Calculated properties

When BPSe4 (space group I-4) is calculated with DFT-r2SCAN, the Raman shift Δν̃ of the most intense peak is 194 cm⁻¹, the area percentage of the strongest Raman peak is 33, the Raman efficiency of the strongest peak is 3600 ×10⁻⁹ per cm per sr, the Raman efficiency summed over all modes is 11000 ×10⁻⁹ per cm per sr and the average ion-clamped dielectric constant is 7.02.
When barium cadmium oxide (BaCdO$_2$) (space group Pnma) is calculated with DFT-r2SCAN, the Raman shift Δν̃ of the most intense peak is 205 cm⁻¹, the area percentage of the strongest Raman peak is 21, the Raman efficiency of the strongest peak is 110 ×10⁻⁹ per cm per sr, the Raman efficiency summed over all modes is 530 ×10⁻⁹ per cm per sr and the average ion-clamped dielectric constant is 4.65.